Calculated properties

[r²SCAN] trigonal tantalum heminitride (space group P-31m, no. 162), bound S–vacancy pair, with the vacancy on the Ta site,, S with 5 Ta and 1 N neighbors, host N shifted to off-lattice positions (remark: not checked against measurements; the lowest interstitial has a host atom off its site, which may take a high barrier to reach; in the undisturbed crystal it would dissolve less, bind to vacancies more strongly and perhaps move faster): binding energy E_b between the vacancy and the S interstitial (zero-point vibrations omitted, positive if binding is favourable) = 2.93 eV, ZPE-corrected binding energy of interstitial sulfur to the vacancy (positive for attraction) = 2.94 eV